When substitutional Cl at the O site in a-InGaZnO with In:Ga:Zn = 1:4:1 (averaged over sites) is calculated with HSE06 (relaxed in HSE06) + transition-state theory with r2SCAN prefactors (remark: a learned potential made the glass; not checked against measurements; a lower hop is often missed; one hop doesn't show how mobile it is), the log10 of the lowest-barrier hop's rate per second (charge +1, Cl moves to another place, at 100 °C) is -11.1, the log10 of the lowest-barrier hop's rate per second (charge +1, Cl moves to another place, at 250 °C) is -4.2 and the log10 of the lowest-barrier hop's rate per second (charge +1, Cl moves to another place, at 400 °C) is -0.3. We ran HSE06 + transition-state theory with r2SCAN prefactors on vacant O site in amorphous In–Ta oxide (In:Ta = 5:1) (averaged over sites) (remark: a learned potential made the glass; not checked against measurements; leaves out hops that are too fast for the theory, which lowers the mean) and found that its log10 of the lowest-barrier hop's rate per second (charge +2, the vacancy moves, at 100 °C) is 3.7, its log10 of the lowest-barrier hop's rate per second (charge +2, the vacancy moves, at 250 °C) is 6.4 and its log10 of the lowest-barrier hop's rate per second (charge +2, the vacancy moves, at 400 °C) is 7.3. When interstitial O2 in a-InGaZnO with In:Ga:Zn = 1:3:2 (mean over sites beside voids) is calculated with HSE06 (relaxed in HSE06) + transition-state theory with r2SCAN prefactors (remark: a learned potential made the glass; not checked against measurements; it may sooner change its charge at most sites; a lower hop is often missed; one hop doesn't show how mobile it is), the log10 of the lowest-barrier hop's rate per second (charge 0, O2 moves to another place, at 100 °C) is -12.5, the log10 of the lowest-barrier hop's rate per second (charge 0, O2 moves to another place, at 250 °C) is -5.4 and the log10 of the lowest-barrier hop's rate per second (charge 0, O2 moves to another place, at 400 °C) is -1.5. We ran r2SCAN + transition-state theory on chlorine interstitial (Cl_i) in low-density amorphous InGaZnO4, density 4.75 g/cc (averaged over sites) (remark: a learned potential made the glass; not checked against measurements; a lower hop is often missed; one hop doesn't show how mobile it is) and found that its log10 of the lowest-barrier hop's rate per second (charge -1, Cl moves to another place, at 100 °C) is 1.9, its log10 of the lowest-barrier hop's rate per second (charge -1, Cl moves to another place, at 250 °C) is 4.8 and its log10 of the lowest-barrier hop's rate per second (charge -1, Cl moves to another place, at 400 °C) is 6.5. We ran HISS + transition-state theory with r2SCAN prefactors on interstitial H in amorphous In-W-Zn oxide (In:W:Zn = 3:1:2) (mean over sites) (remark: a learned potential made the glass; not checked against measurements; in r2SCAN it would probably ionise first at some sites) and found that its log10 of the lowest-barrier hop's rate per second (charge -1, H moves among the metals, at 100 °C) is 0.3, its log10 of the lowest-barrier hop's rate per second (charge -1, H moves among the metals, at 250 °C) is 4.0 and its log10 of the lowest-barrier hop's rate per second (charge -1, H moves among the metals, at 400 °C) is 6.0. We ran HISS + transition-state theory with r2SCAN prefactors on one H sitting in an O vacancy of amorphous Ga-Zn oxide having Ga:Zn = 2:1 (averaged over sites) (remark: a learned potential made the glass; not checked against measurements) and found that its log10 of the lowest-barrier hop's rate per second (charge +1, H moves among the metals, at 100 °C) is -14.4, its log10 of the lowest-barrier hop's rate per second (charge +1, H moves among the metals, at 250 °C) is -6.5 and its log10 of the lowest-barrier hop's rate per second (charge +1, H moves among the metals, at 400 °C) is -2.1. We ran HISS + transition-state theory with r2SCAN prefactors on V_O in a-In-Ga-Zn-O (In:Ga:Zn = 5:1:3) (averaged over sites) (remark: a learned potential made the glass; not checked against measurements; leaves out hops that are too fast for the theory, which lowers the mean) and found that its log10 of the lowest-barrier hop's rate per second (charge +2, the vacancy moves, at 100 °C) is 2.6 and its log10 of the lowest-barrier hop's rate per second (charge +2, the vacancy moves, at 250 °C) is 5.5. When interstitial F in amorphous In-Zn oxide (In:Zn = 1:1) (mean over sites) is calculated with r2SCAN + transition-state theory (remark: a learned potential made the glass; not checked against measurements; a lower hop is often missed; one hop doesn't show how mobile it is; leaves out hops that are too fast for the theory, which lowers the mean), the log10 of the lowest-barrier hop's rate per second (charge -1, F moves to another place, at 100 °C) is -1.3, the log10 of the lowest-barrier hop's rate per second (charge -1, F moves to another place, at 250 °C) is 2.7 and the log10 of the lowest-barrier hop's rate per second (charge -1, F moves to another place, at 400 °C) is 4.9. When H interstitial in amorphous In-Ga-Mg-O (In:Ga:Mg = 1:1:1) (averaged over sites) is calculated with DD-PBE0 + transition-state theory with r2SCAN prefactors (remark: a learned potential made the glass; not checked against measurements; in r2SCAN it would probably ionise first at some sites), the log10 of the lowest-barrier hop's rate per second (charge -1, H moves among the metals, at 100 °C) is 1.5, the log10 of the lowest-barrier hop's rate per second (charge -1, H moves among the metals, at 250 °C) is 4.8 and the log10 of the lowest-barrier hop's rate per second (charge -1, H moves among the metals, at 400 °C) is 6.7. We ran HSE06 + transition-state theory with r2SCAN prefactors on O interstitial in amorphous In-Ga-Zn-O (In:Ga:Zn = 3:1:1) (averaged over sites) (remark: a learned potential made the glass; not checked against measurements; it may sooner change its charge at most sites; a lower hop is often missed) and found that its log10 of the lowest-barrier hop's rate per second (charge 0, the O-O bond passes to another pair of O, at 100 °C) is -5.4, its log10 of the lowest-barrier hop's rate per second (charge 0, the O-O bond passes to another pair of O, at 250 °C) is 0.0 and its log10 of the lowest-barrier hop's rate per second (charge 0, the O-O bond passes to another pair of O, at 400 °C) is 3.0. When vacant O site in amorphous In–Nb oxide (In:Nb = 5:1) (averaged over sites) is calculated with HSE06 + transition-state theory with r2SCAN prefactors (remark: a learned potential made the glass; not checked against measurements; leaves out hops that are too fast for the theory, which lowers the mean), the log10 of the lowest-barrier hop's rate per second (charge +2, the vacancy moves, at 100 °C) is 5.0, the log10 of the lowest-barrier hop's rate per second (charge +2, the vacancy moves, at 250 °C) is 6.9 and the log10 of the lowest-barrier hop's rate per second (charge +2, the vacancy moves, at 400 °C) is 8.2. When H interstitial in amorphous In-Mg-Zn-O (In:Mg:Zn = 3:1:2) (averaged over sites) is calculated with HISS + transition-state theory with r2SCAN prefactors (remark: a learned potential made the glass; not checked against measurements), the log10 of the lowest-barrier hop's rate per second (charge +1, the proton moves to another O, at 100 °C) is 6.1, the log10 of the lowest-barrier hop's rate per second (charge +1, the proton moves to another O, at 250 °C) is 7.9 and the log10 of the lowest-barrier hop's rate per second (charge +1, the proton moves to another O, at 400 °C) is 9.0. We ran HSE06 (relaxed in HSE06) + transition-state theory with r2SCAN prefactors on fluorine interstitial (F_i) in amorphous In-Zn oxide with In:Zn = 2:1 (averaged over sites) (remark: a learned potential made the glass; not checked against measurements; a lower hop is often missed; one hop doesn't show how mobile it is) and found that its log10 of the lowest-barrier hop's rate per second (charge -1, F moves to another place, at 100 °C) is -0.3, its log10 of the lowest-barrier hop's rate per second (charge -1, F moves to another place, at 250 °C) is 3.5 and its log10 of the lowest-barrier hop's rate per second (charge -1, F moves to another place, at 400 °C) is 5.6. When hydrogen interstitial (H_i) in amorphous In-Ge oxide with In:Ge = 5:1 (averaged over sites) is calculated with r2SCAN + transition-state theory (remark: a learned potential made the glass; not checked against measurements; leaves out hops that are too fast for the theory, which lowers the mean), the log10 of the lowest-barrier hop's rate per second (charge +1, the proton moves to another O, at 400 °C) is 9.0. When an O vacancy holding one H in amorphous In-Ga-Sn-Zn oxide (In:Ga:Sn:Zn = 2:1:1:2) (mean over sites) is calculated with HSE06 + transition-state theory with r2SCAN prefactors (remark: a learned potential made the glass; not checked against measurements; in r2SCAN it would probably ionise first at some sites), the log10 of the lowest-barrier hop's rate per second (charge +1, from H on metal to a hydroxyl, at 100 °C) is -3.4, the log10 of the lowest-barrier hop's rate per second (charge +1, from H on metal to a hydroxyl, at 250 °C) is 1.3 and the log10 of the lowest-barrier hop's rate per second (charge +1, from H on metal to a hydroxyl, at 400 °C) is 3.9. We ran r2SCAN + transition-state theory on hydrogen interstitial (H_i) in amorphous In-Ti oxide with In:Ti = 5:1 (averaged over sites) (remark: a learned potential made the glass; not checked against measurements; leaves out hops that are too fast for the theory, which lowers the mean) and found that its log10 of the lowest-barrier hop's rate per second (charge +1, the proton moves to another O, at 100 °C) is 4.4, its log10 of the lowest-barrier hop's rate per second (charge +1, the proton moves to another O, at 250 °C) is 7.0 and its log10 of the lowest-barrier hop's rate per second (charge +1, the proton moves to another O, at 400 °C) is 8.4.